rubidium bromide (RbBr₃) (P6₂22) | r²SCAN | formation energy: -0.93 eV per atom; vs experimental value: RbBr3 (Pnma): formation enthalpy = -100 kcal/mol (298 K)
Rb3U2Cl9 (R-3c) | r2SCAN+rVV10 | largest atomic moment: 2.60 μB | magnetisation: 0.00 T | lead of parallel spins over the best other order: -2 meV per magnetic atom
Tl2Pt3SeS3 (Cm) | r2SCAN+rVV10 | magnetic moment: 0.00 μB per atom
cesium lithium manganese chloride (Cs₂LiMnCl₆) (P4/mmm) | r2SCAN+U+rVV10 | density: 3.48 g/cm³ | energy above competing phases: 20 meV/atom
LiB₃CO₃ (C2) | r²SCAN | volume: 7.4 Å³ per atom
cobalt oxide (Co₅O₆) (C2/m) | r2SCAN+U+rVV10 | density: 6.03 g/cm³ | energy above competing phases: 228 meV/atom | states at Fermi level: 0.20 per eV per atom
lithium iron oxide (Li₂FeO₃) (C2) | r²SCAN | volume: 8.4 Å³ per atom
potassium palladium iodide (K₂PdI₆) (Fm-3m), start: HSE06 | G0W0 from HSE06 | least direct gap by G0W0 from HSE06: 1.06 eV | excess of the least direct gap over the band gap by G0W0 from HSE06: 0.03 eV
calcium molybdenum nitride (CaMoN₂) (I-42d) | GGA-PBE | magnetic moment: 0.00 μB per atom
CuBiSCl₂ (Cmcm) | vdW-DF3-opt2 | formation energy: -0.74 eV per atom
monoclinic HfO₂ (P2₁/c) | GGA-PBE | density: 9.85 g/cm³ | cohesive energy: 7.68 eV/atom; vs experimental value: density = 10.108 g/cm³ (monoclinic, baddeleyite type, 298 K, X-ray density), cohesive energy = 7.81 eV per atom (monoclinic, atomization enthalpy at 298 K, thermochemical cycle)
sodium silver zinc telluride (Na₂Ag₂ZnTe₃) (P6₃mc) | r²SCAN | shear modulus: 17 GPa | Young's modulus: 44 GPa
magnesium fluoride (MgF₂) (Fd-3m) | r²SCAN | magnetic moment: 0.00 μB per atom
frankdicksonite (BaF₂), gap: HSE06, wavelength: 220, thickness: 500 | r²SCAN | calculated Kane energy of the transition across the least direct gap: 6.23 eV
lithium magnesium sulfide (Li₂MgS₂) (R3m) | r2SCANh | formation energy: -1.57 eV per atom
Cu(OH)F (P212121) | r²SCAN | spin polarisation of a current along its best direction: 0.0 % | largest altermagnetic splitting: 0.00 eV | mean altermagnetic splitting: 0.000 eV | lead of the best altermagnetic order over the best other: -1.2 meV per magnetic atom
intermetallic Ac₂Pt₂Pb (P4/mbm) | GGA-PBE | magnetic moment: 0.00 μB per atom
intermetallic Zr₃Ta₂Os₂Ir₃ (Immm) | GGA-PBE | volume: 17.7 Å³ per atom
dysprosium nickel indium germanide (Dy₄Ni₂InGe₄) (C2/m) | r²SCAN | density: 9.02 g/cm³ | energy above competing phases: -26 meV/atom | states at Fermi level: 0.29 per eV per atom
Mn₃SiO₈ (Cmmm) | r²SCAN | volume: 8.8 Å³ per atom
chromium vanadium oxide (Cr₂VO₅) (Cmcm) | r2SCAN+U | density: 4.48 g/cm³ | energy above competing phases: 46 meV/atom
scandium iridium silicide (ScIr₂Si₂) (P2₁/c) | r²SCAN | formation energy: -1.00 eV per atom
ZnCu₃AsO₈ (R-3m) | r²SCAN | density: 5.69 g/cm³ | cohesive energy: 3.72 eV/atom | states at Fermi level: 0.014 per eV per atom
Mn5O6 (C2/m) | r2SCAN+U | largest atomic moment: 4.21 μB | magnetisation: 0.46 T | lead of parallel spins over the best other order: -52.6 meV per magnetic atom